Calculated properties

Formula  Space group  Method  Crystallographic density D_x [g/cc]  Mean nearest-neighbor separation [Å]  Unit cell dimension a [Å]  Length of lattice vector b [Å]  Cell parameter along the c axis [Å]  Average distance from Pb to its 8 nearest neighbors [Å]
SrPbHfTiO6  Pmm2  PBEsol  7.835  2.061  5.618  5.640  4.128  2.705